First-principles data

1. trigonal Re₈USc₃ (space group P3m1), neutral rhenium vacancy (V_Re) (site 3 of 4), supercell size: 36 atoms: GGA-PBEsol average displacement of first-nearest-neighbor atoms away from the defect site -0.051 Å, largest host-atom relaxation distance 0.211 Å